DFT results

LaNiAgSi2 (P4/nmm), neutral Ni vacancy, 30-atom cell, from the pure elements / r2SCAN / ΔEf 2.2 eV
NiSnSb (#166) / MACE-MPA-0 (machine-learned potential) / heat of formation -0.1 eV atom⁻¹